- clean TiSi2(001) with the C54 structure, reaction [C2H5O]* + MoCl5 → Cl* + [C2H5O]MoCl4 at a full inhibitor layer of ethanol (bound by EtOH → C2H5O* + H*; 5.1 per nm²), 1.57 nm² supercell: r²SCAN+rVV10 (remark: an unconfirmed saddle; the slab has a lower form) reacting Mo···O separation at the transition state 2.00 Å, reacting Mo···Cl separation at the transition state 2.58 Å, reacting Cl···Ti separation at the transition state 2.53 Å, reacting O···Ti separation at the transition state 2.70 Å